Simulation summary

| Formula | Symmetry | Method | Energy of mixing from Ag2CdGeTe4 and Ag2CdGeSe4 in the I-42m structure [meV/atom] | Highest zone-centre vibration of the computed cell [cm⁻¹] |
|---|---|---|---|---|
| Ag2CdGeTe2Se2 | C2, #5 | DFT-LDA | 5.126 | 251.9 |